G0W0 with spin-orbit coupling run on chalcopyrite Ga2SbAs finished: computed band gap = 0.93 eV; vs measured: GaAs0.5Sb0.5 (alloy, F-43m): band gap = 0.81 eV